First-principles data

Q: What does r²SCAN give for MgTiN2 [Pnma, #62]?
A: The mean Bader charge (Mg) is 1.71 e, the mean Bader charge (Ti) is 2.05 e and the mean Bader charge (N) is -1.88 e.

Q: What does r²SCAN+rVV10 give for C4H4ILiO5 [P21/c]?
A: The mean Bader charge (Li) is 0.91 e, the mean Bader charge (H) is 0.50 e, the mean Bader charge (C) is 0.81 e, the mean Bader charge (O) is -1.27 e and the mean Bader charge (I) is 0.20 e.

Task: estimate the r²SCAN result for K2Mg2Nb4O13 [C2/m, #12].
Answer: mean Bader charge (K) 0.88 e, mean Bader charge (Mg) 1.76 e, mean Bader charge (Nb) 2.82 e and mean Bader charge (O) -1.27 e

Q: What does r²SCAN give for Ba16Rh3Au5 [Cm, #8]?
A: The mean Bader charge (Ba) is 0.85 e, the mean Bader charge (Rh) is -1.88 e and the mean Bader charge (Au) is -1.59 e.

Q: What does r²SCAN+rVV10 give for Na2LaNdSe4 [P2/m, #10]?
A: The mean Bader charge (Na) is 0.86 e, the mean Bader charge (La) is 1.84 e, the mean Bader charge (Nd) is 1.88 e and the mean Bader charge (Se) is -1.36 e.

Q: What does r²SCAN give for Mg6CoSn2 [P-62m, #189]?
A: The mean Bader charge (Mg) is 1.45 e, the mean Bader charge (Co) is -4.08 e and the mean Bader charge (Sn) is -2.30 e.

Task: estimate the r²SCAN+U result for Na2YPuO4 [P2/m, #10].
Answer: mean Bader charge (Na) 0.86 e, mean Bader charge (Y) 2.15 e, mean Bader charge (Pu) 1.97 e and mean Bader charge (O) -1.46 e

Q: What does r²SCAN+rVV10 give for Bi2OSe2 [P4/nmm, #129]?
A: The mean Bader charge (Bi) is 1.44 e, the mean Bader charge (O) is -1.23 e and the mean Bader charge (Se) is -0.83 e.

Q: What does r²SCAN give for MgIn3Ga [P-1, #2]?
A: The mean Bader charge (Mg) is 1.47 e, the mean Bader charge (In) is -0.27 e and the mean Bader charge (Ga) is -0.67 e.

Q: What does r²SCAN give for La4Pd5Pt2 [P2/m, #10]?
A: The mean Bader charge (La) is 1.56 e, the mean Bader charge (Pd) is -0.78 e and the mean Bader charge (Pt) is -1.19 e.

Task: estimate the r²SCAN+rVV10 result for Tl2Pb3CeSe6 [C2/m, #12].
Answer: mean Bader charge (Tl) 0.52 e, mean Bader charge (Pb) 0.95 e, mean Bader charge (Ce) 1.82 e and mean Bader charge (Se) -0.95 e

Task: estimate the r²SCAN+rVV10 result for C2H2F3KO4S [P21/c, #14].
Answer: mean Bader charge (K) 0.90 e, mean Bader charge (H) 0.13 e, mean Bader charge (C) 1.17 e, mean Bader charge (O) -1.37 e, mean Bader charge (S) 4.01 e and mean Bader charge (F) -0.68 e

Q: What does r²SCAN give for Ag2Au8Sn [C2/m, #12]?
A: The mean Bader charge (Ag) is 0.26 e, the mean Bader charge (Au) is -0.18 e and the mean Bader charge (Sn) is 0.89 e.

Task: estimate the r²SCAN+rVV10 result for C6H9Cl3O3 [P21, #4].
Answer: mean Bader charge (C) 0.52 e, mean Bader charge (H) 0.11 e, mean Bader charge (O) -1.19 e and mean Bader charge (Cl) -0.18 e

Q: What does r²SCAN give for Cu3Ta8S24 [Pm, #6]?
A: The mean Bader charge (Cu) is 0.52 e, the mean Bader charge (Ta) is 2.04 e and the mean Bader charge (S) is -0.74 e.

Q: What does r²SCAN give for ordered PbZr0.5Ti0.5O3 [I4mm, #107]?
A: The mean Bader charge (Pb) is 1.41 e, the mean Bader charge (Zr) is 2.62 e, the mean Bader charge (Ti) is 2.34 e and the mean Bader charge (O) is -1.29 e.